{"compound": "gaseous InF2I", "system": "name: difluoroiodoindium", "method": "ωB97M-V//ωB97X-D3(BJ)", "In 5s character of the excess-electron orbital in the relaxed anion [%]": 42, "In 5p character of the excess-electron orbital in the relaxed anion [%]": 20, "I 5p character of the excess-electron orbital in the relaxed anion [%]": 19, "F 2p character of the excess-electron orbital in the relaxed anion [%]": 12, "contribution from outside the free atoms' occupied shells to the extra electron's orbital in the optimised anion [%]": 7, "excess-electron orbital RMS radius (optimised anion) [Å]": 2.2}
{"compound": "gaseous In(OH)2", "system": "name: dihydroxoindium", "method": "ωB97M-V//ωB97X-D3(BJ)", "In 5s character of the excess-electron orbital in the relaxed anion [%]": 47, "O 2p character of the excess-electron orbital in the relaxed anion [%]": 27, "In 5p character of the excess-electron orbital in the relaxed anion [%]": 18, "contribution from outside the free atoms' occupied shells to the extra electron's orbital in the optimised anion [%]": 6, "excess-electron orbital RMS radius (optimised anion) [Å]": 2.0}
{"compound": "gaseous InBr3", "system": "name: indium tribromide", "method": "ωB97M-V//ωB97X-D3(BJ)", "In 5s character of the excess-electron orbital in the relaxed anion [%]": 37, "Br 4p character of the excess-electron orbital in the relaxed anion [%]": 37, "In 5p character of the excess-electron orbital in the relaxed anion [%]": 19, "contribution from outside the free atoms' occupied shells to the extra electron's orbital in the optimised anion [%]": 6, "excess-electron orbital RMS radius (optimised anion) [Å]": 2.3}
{"compound": "gaseous InMe(OSiH3)", "system": "name: methyl(siloxo)indium", "method": "ωB97M-V//ωB97X-D3(BJ)", "In 5s character of the excess-electron orbital in the relaxed anion [%]": 32, "In 5p character of the excess-electron orbital in the relaxed anion [%]": 29, "C 2p character of the excess-electron orbital in the relaxed anion [%]": 25, "contribution from outside the free atoms' occupied shells to the extra electron's orbital in the optimised anion [%]": 5, "excess-electron orbital RMS radius (optimised anion) [Å]": 2.1}